According to r2SCAN+rVV10 with HSE06 band edges, R-3m Bi2GeTe4(0001) on P21/m PbTi3O7(001) (remark: this method missed its lab check) has a CBO (film relative to the substrate) of -1.35 eV.

According to r2SCAN+rVV10 with HSE06 band edges, InNbO₄ (110) [P2/c] deposited on PbS (110) [Fm-3m] (remark: this method missed its lab check) has a CBO (film relative to the substrate) of 1.28 eV.

At the r2SCAN+rVV10 with HSE06 band edges level, BN (0001) [P6₃/mmc] deposited on BiOBr (001) [P4/nmm] shows a CBO (film relative to the substrate) of 4.24 eV.

At the r2SCAN+rVV10 with HSE06 band edges level, P63/m Si3N4(10-10) on R-3m Bi2Te2S(0001) (remark: this method missed its lab check) shows a CBO (film relative to the substrate) of 4.46 eV.

At the r2SCAN+rVV10 with HSE06 band edges level, BiOF (001) [P4/nmm] deposited on SrS (100) [Fm-3m] (remark: this method missed its lab check) shows a CBO (film relative to the substrate) of -1.62 eV.

At the r2SCAN+rVV10 with HSE06 band edges level, AgInSe₂ (101) [I-42d] deposited on Bi₂Se₃O₁₀ (100) [C2/c] (remark: this method missed its lab check) shows a CBO (film relative to the substrate) of -0.02 eV.

According to r2SCAN+rVV10 with HSE06 band edges, I4/mmm XeF2(110) on I-43d Bi4Ge3O12(110) (remark: this method missed its lab check) has a CBO (film relative to the substrate) of -1.41 eV.

At the r2SCAN+rVV10 with HSE06 band edges level, P212121 As2O5(100) on Fm-3m PbS(100) (remark: this method missed its lab check) shows a CBO (film relative to the substrate) of 0.13 eV.

At the HSE06 hybrid DFT level, AlInAs₂ (001) [P-4m2] [zincblende (100)] deposited on MgGeP₂ (001) [I-42d] (remark: not checked against measurements) shows a CBO (film relative to the substrate) of -0.15 eV.

At the r2SCAN+rVV10 with HSE06 band edges level, BiInO₃ (110) [Pna2₁] deposited on Mg₂NF (001) [I4₁/amd] shows a CBO (film relative to the substrate) of -1.26 eV.

According to r2SCAN+rVV10 with HSE06 band edges, BiI₃ (01-12) [R-3] deposited on BaSrTi₂O₆ (110) [I4mm] [perovskite (100)] (remark: this method missed its lab check) has a CBO (film relative to the substrate) of 0.24 eV.

At the r2SCAN+rVV10 with HSE06 band edges level, C2/c Nb2O5(111) on I-42d SiO2(110) (remark: this method missed its lab check) shows a CBO (film relative to the substrate) of -2.74 eV.